DFT results

orthorhombic ZrCuAl (Imma) was studied in PBEsol, where its incompressibility equals 130 GPa.
FeRh2Al3 (P4/mmm) was studied in LDA, where its density of states within about 0.2 eV of the Fermi energy equals 0.544 states/eV per atom.
Pb5Mg2Se2Te5 (R3m) (+1.5% biaxial strain in the (0001) plane) was studied in SevenNet-0 (machine-learned potential), where its cell volume per atom equals 31.5 Å^3/atom.
Within HSE06, trigonal MnWS<sub>2</sub>Se<sub>2</sub> (P-3m1) is found to have a maximum local spin moment of 3.509 μB.